DFT results

gaseous NCl2Br, name: bromodichloroamine by ωB97X-D3(BJ) -> r(N-Cl) (center to ligand) 1.733 Å, d(N–Br) 1.895 Å, minimum bond angle θ(Br–N–Cl) 108 deg, widest angle at nitrogen between N–Br and N–Cl bonds 109 deg, angle subtended at N by two Cl atoms 108 deg
gaseous NCl, name: nitrogen monochloride by ωB97X-D3(BJ) -> d(N–Cl) 1.606 Å
gaseous NClBr⁺, singlet, cation of: bromochloronitrogen by ωB97X-D3(BJ) -> d(N–Cl) 1.589 Å, d(N–Br) 1.750 Å, angle Br-N-Cl 118 deg
gaseous NCl⁻, doublet, anion of: nitrogen monochloride by ωB97X-D3(BJ) (remark: the ion is at best metastable) -> d(N–Cl) 1.745 Å